First-principles data

## aluminogermanate sodalite Na₄Al₃Ge₃O₁₂Br
r2SCAN results
Fröhlich polaron constant α of conduction electrons: 2.71
electron polaron stabilization energy: 143 meV
electron polaron effective mass: 0.80 m0
Fröhlich α (holes): 15.6
average longitudinal optical (LO) phonon energy: 51 meV

## CsMo₃Se₃ (space group P6₃/m), holes
r2SCAN + SOC results
remark: The undoped crystal's own electrons and holes change the coefficient by 10 μV/K or more up to 10²⁰ per cm³ at 300 K, up to 10²⁰ at 600 K and up to 10²⁰ at 900 K, and the second set's often at heavier doping and lower temperature too. Those values, of which some even have their sign reversed, hang on the gap, and on giving electrons and holes the same relaxation time. r2SCAN usually makes a gap too narrow. HSE06 gives these bands a gap of 0.02 eV
Seebeck coefficient (1e+18 cm⁻³ doping, 900 K): -7 μV/K
Seebeck coefficient (1e+19 cm⁻³ doping, 900 K): -7 μV/K
Seebeck coefficient (1e+20 cm⁻³ doping, 900 K): -9 μV/K

## LaAg₂Si₂ (space group I4/mmm)
r2SCAN results
axial strain εa (%) at a volume strain of 1%: 0.35
percent c-axis strain at 1% volumetric strain: 0.30

## C₂H₃KN₈O₂ (space group P1̄)
r2SCAN+rVV10 and r2SCAN results
Fröhlich polaron constant α of conduction electrons: 5.09
electron polaron stabilization energy: 239 meV
Fröhlich α (holes): 7.33
average longitudinal optical (LO) phonon energy: 45 meV

## SrPt₄As₆ (space group C2/c)
r2SCAN + SOC results
remark: The undoped crystal's own electrons and holes change the coefficient by 10 μV/K or more up to 10¹⁹ per cm³ at 600 K and up to 10²⁰ at 900 K, and the second set's often at heavier doping and lower temperature too. Those values, of which some even have their sign reversed, hang on the gap, and on giving electrons and holes the same relaxation time. r2SCAN usually makes a gap too narrow. HSE06 gives these bands a gap of 0.49 eV
intrinsic S(300 K) along the σ_max axis: -425 μV/K
intrinsic S(600 K) along the σ_max axis: -239 μV/K
intrinsic S(900 K) along the σ_max axis: -183 μV/K
intrinsic Seebeck coefficient along the second most conductive axis at 300 K: 5 μV/K
intrinsic Seebeck coefficient along the second most conductive axis at 600 K: 20 μV/K
intrinsic Seebeck coefficient along the second most conductive axis at 900 K: 7 μV/K

## chalcopyrite zinc silicon diarsenide
r2SCAN results
mean vibrational wavenumber of the Zn sublattice: 152 cm-1
mean vibrational wavenumber of the Si sublattice: 341 cm-1
mean vibrational wavenumber of the As sublattice: 184 cm-1

## Sr₂AlGeP (space group P2₁/m), at T = 300 K
r2SCAN+rVV10 results
frequency at which the normalised accumulated lattice thermal conductivity for 100 nm crystallites reaches 50%: 62 cm-1
frequency at which the normalised accumulated lattice thermal conductivity for 100 nm crystallites reaches 90%: 126 cm-1

## YInSe₃ (space group R3m), at T = 600 K
r2SCAN+rVV10 results
median heat-carrier MFP: 22 nm
median phonon group velocity (heat-carrying modes): 1.7 km s⁻¹
median lifetime of heat-carrying phonons: 11 ps